{"compound": "bare m-ZrO₂(1̄11) surface", "system": "Cl atom (in Cl2HSi; bonded to Si, and to Zr of the surface; one of 2 alike) of reacted SiHCl3 (split into Cl2HSi (on O and Zr) and Cl (on Zr)), 0.75 nm⁻² coverage", "method": "PBEsol ΔSCF on r²SCAN+rVV10 geometries", "remark": "not checked against measurements; other products may be lower", "Cl 2p3/2 core-level shift with respect to Si-bound Cl in gaseous SiHCl₃ [eV]": -1.10}
{"compound": "gaseous Ru(iPrCp)", "system": "name: (isopropylcyclopentadienyl)ruthenium", "method": "B2GP-PLYP-D3(BJ)//ωB97X-D3(BJ)", "remark": "not checked against measurements", "ionization energy (adiabatic) [eV]": 5.35, "vertical EA [eV]": 0.47}
{"compound": "reaction SiH3N(CH3)2* → SiH2N(CH3)2* + H* on Co/Si-terminated CoSi(100) precovered with 1.3 iPr-amd per nm²", "system": "1.56 nm² cell, iPr-amd: N,N'-diisopropylacetamidinate", "method": "optB88-vdW//rev-vdW-DF2", "remark": "the same calculation in rev-vdW-DF2 missed its lab check on clean surfaces' barriers; the clean surface's cell may differ in width", "difference in gas-referenced transition-state energy between the covered and clean surfaces (covered − clean) [eV]": 0.76}
{"compound": "elementary step Al(CH₃)I* + * → Al(CH₃)* + I* on Mo(110)", "method": "harmonic transition-state theory on optB88-vdW//rev-vdW-DF2", "remark": "the same calculation in rev-vdW-DF2 missed its lab check on barriers; an adsorbate has partly split; a pose with a barely broken bond is lower; an earlier saddle may be higher", "log10(k_1/s⁻¹), forward step, T = 200 °C": 13.0, "log10(k_1/s⁻¹), forward step, T = 300 °C": 13.0, "log10(k_1/s⁻¹), forward step, T = 400 °C": 12.9}
{"compound": "gas-phase dissociative electron attachment e⁻ + GeH2(NHMe2) → GeH(NHMe2)⁻ (as loosely held pieces) + H", "method": "r²SCAN-D4//ωB97X-D3(BJ)", "remark": "not checked against measurements", "thermochemical onset at 0 K [eV]": 2.50}
{"compound": "gas-phase DEA reaction RuH₄ + e⁻ → RuH₃⁻ + H", "method": "B2GP-PLYP-D3(BJ)//ωB97X-D3(BJ)", "remark": "not checked against measurements; a ground state's spin is unsure", "thermochemical onset at 0 K [eV]": 1.94}
{"compound": "t-phase HfO₂ (P42/nmc) doped with 6.25% Nb (cation-site basis) and 3.12% N (anion-site basis)", "system": "cell and ions relaxed to zero stress, single Hf₃₀Nb₂O₆₂N₂ SQS cell", "method": "HSE06 on r²SCAN+rVV10 geometries", "remark": "not checked against measurements", "theoretical bandgap (counting any defect levels) [eV]": 4.9}
{"compound": "low-density a-InGaZnO₄ (ρ = 4.75 g/cm³)", "system": "O atom (bonded to 3 In and 1 Zn at 1.97 to 2.37 Å), sample 6, generated by quenching, no defect introduced", "method": "r²SCAN with semicore states", "remark": "such values missed their lab check; a learned potential made the glass", "¹⁷O quadrupole coupling C_Q (eQV_zz/h) [MHz]": 2.85}
{"compound": "formation of SiF(OH)₂(CH₂CH₂CH₂NH₂) and SiH₃(OH) from HF and Si(OH)₂(OSiH₃)(CH₂CH₂CH₂NH₂) in aqueous solution", "system": "non-ionized species at 1 mol·L⁻¹ in pure water, solvent not modeled explicitly", "method": "r²SCAN-D4/SMD//B3LYP-D4", "remark": "checked against only a few measurements; the continuum hydrates HF too weakly", "ΔG at 25 °C [kJ/mol]": -30.9}
{"compound": "regular Hf–O bond near the interface between amorphous In₂O₃ and amorphous HfO₂ on top of it", "system": "2.0 Å into the amorphous HfO2 from interface 1, total charge 0, reaction: Hf-O + H2 → Hf-H + H-O", "method": "HISS", "remark": "one path at one site in one model; an end point may not be fully relaxed; the path dips below its end; the products have a lower arrangement; not checked against measurements", "energy change from the isolated neutral site and gaseous H₂ to the final state [eV]": 1.16}
{"compound": "Mg-doped zincblende Al₀.₇₅Sc₀.₂₅N (18.8% cation substitution) with charge-compensating vacancies on 6.25% of the N sites", "system": "cell and ions relaxed to zero stress, single Al₂₇Sc₁₂Mg₉N₄₅ SQS cell", "method": "r²SCAN+rVV10", "remark": "not checked against measurements", "a-axis lattice constant [Å]": 4.581}
{"compound": "interstitial La in a-Si:H with 10 at.% H", "system": "q = +2, E_F = E_g/2 above the VBM, average of the lowest-energy sites of all cells", "method": "PBEsol on r²SCAN geometries", "remark": "not checked against measurements; a learned potential made the glass; charge or spin leaves the guest in some cells; the glass settled further in some cells", "solution energy with bulk lanthanum as the reference state [eV]": -1.28, "formation energy with μ_La set to the energy of an isolated La atom [eV]": -6.02}
{"compound": "surface reaction CH₃C(CH₃)NC(CH₃)NC(CH₂)CH₂(ads) + O(ads) → CH₃C(CH₂)NC(CH₃)NC(CH₂)CH₂(ads) + OH(ads) on Cu(111)", "method": "harmonic transition-state theory on optB88-vdW//rev-vdW-DF2", "remark": "the same calculation in rev-vdW-DF2 missed its lab check on barriers", "lg(k_f/s⁻¹) at 200 °C, site-normalised, unit coverages": 10.2, "lg(k_f/s⁻¹) at 300 °C, site-normalised, unit coverages": 10.4, "lg(k_f/s⁻¹) at 400 °C, site-normalised, unit coverages": 10.6, "log₁₀(k_−1/s⁻¹), reverse step, per site with θ = 1 for each reacting adsorbate, T = 300 °C": 7.2}
{"compound": "MoH2 adsorbed on Si-terminated Mo3Si(110)", "method": "rev-vdW-DF2", "shortest Mo(adsorbate)–Mo(surface) bond length [Å]": 2.47, "minimum adsorbate–surface Mo–Si distance [Å]": 2.47, "minimum adsorbate–surface H–Si distance [Å]": 1.77, "minimum adsorbate–surface H–Mo distance [Å]": 1.88, "longest molybdenum-hydrogen bond length in the adsorbate [Å]": 1.88}
{"compound": "monoclinic Ga₂O₃", "system": "Re_Ga, Wyckoff 4i, first shell of 6 O, mean neighbour distance 2.00 Å, at the chemical-potential limit most favourable to the defect (Re: 0 eV, Ga: -1.52 eV, zero = pure element)", "method": "r²SCAN with HSE06 band edges", "remark": "an unsure finite-size correction; not checked against measurements", "defect formation energy ΔH_D,q (q = +4, E_F = E_V) [eV]": -5.38, "defect formation energy ΔH_D,q (q = +3, E_F = E_V) [eV]": -5.00}
{"compound": "bare Mo(110) as against amorphous HfO₂ with 6.7 × 10¹⁴ OH/cm²", "system": "initial uptake of MoO2Cl2 after the inhibitor butylphosphonic acid (100 Pa; a layer with a one-molecule gap in each cell wherever it stays), at 10 Pa precursor", "method": "transition-state theory on r²SCAN+rVV10 (no better than guessing on published processes)", "remark": "this method missed its lab check on sticking probabilities; first steps on ideal surfaces, not a film's selectivity; one patch of a glass that a learned potential made; the limits are for a further step that takes 1 s or no time; this approach missed its lab check on selectivity; uptake on HfO2 is rough", "log10 uptake-rate ratio, Mo(110) over HfO₂, at 250 °C (lower bound)": -7.9, "upper limit of log10(R_Mo(110)/R_HfO₂) for uptake at 250 °C": -5.2}